Computed values

## Cr4ZrN5 [P63/mmc]
r²SCAN results
density: 6.43 g/cm³
energy above competing phases: 50 meV/atom
cohesive energy: 5.39 eV/atom
states at Fermi level: 0.00 per eV per atom

## monoclinic ordered ZnBe4Se3.5S1.5 [P2]
r²SCAN+rVV10 results
density: 4.12 g/cm³
energy above competing phases: 29 meV/atom
cohesive energy: 4.11 eV/atom

## triclinic BiGe24Si11O71F [P1]
r²SCAN results
density: 3.47 g/cm³
cohesive energy: 5.33 eV/atom

## tetragonal FeCo3Pt2 [P4/mmm]
r²SCAN results
density: 13.60 g/cm³
energy above competing phases: 72 meV/atom
cohesive energy: 5.17 eV/atom
states at Fermi level: 0.58 per eV per atom

## thortveitite-type In2Ge2O7 [C2/m]
r²SCAN+rVV10 results
density: 5.71 g/cm³
energy above competing phases: 33 meV/atom
cohesive energy: 4.92 eV/atom

## orthorhombic In [Cmcm]
r²SCAN+rVV10 results
density: 7.21 g/cm³
energy above competing phases: 16 meV/atom
cohesive energy: 2.64 eV/atom
states at Fermi level: 0.41 per eV per atom
measured: In (I4/mmm): cohesive energy = 244 kJ/mol, or 2.53 eV per atom (enthalpy of atomization); In (distorted ccp, I4/mmm): density = 7.31 g/cm³

## monoclinic La23RuO26(O2)11 [Pm]
r²SCAN results
density: 6.09 g/cm³
energy above competing phases: 41 meV/atom
cohesive energy: 6.27 eV/atom

## (AsH3)(H2S)3(As4S4)4 [P1]
r²SCAN+rVV10 results
density: 3.10 g/cm³
energy above competing phases: 27 meV/atom
cohesive energy: 3.05 eV/atom

## tetragonal Tm2SbTe3 [P-4m2]
r²SCAN+rVV10 results
density: 8.45 g/cm³
energy above competing phases: 102 meV/atom
states at Fermi level: 0.13 per eV per atom

## tetragonal NbSiSb [P4/nmm]
r²SCAN results
density: 7.35 g/cm³
energy above competing phases: -28 meV/atom
cohesive energy: 5.01 eV/atom
states at Fermi level: 0.16 per eV per atom

## monoclinic Hg32Be6RuSbSe40 [P2]
r²SCAN+rVV10 results
density: 7.68 g/cm³
energy above competing phases: 81 meV/atom
cohesive energy: 2.34 eV/atom
states at Fermi level: 0.05 per eV per atom

## tetragonal HgCd35Te28Se8 [P-4m2]
r²SCAN+rVV10 results
density: 5.84 g/cm³
energy above competing phases: 40 meV/atom
cohesive energy: 2.44 eV/atom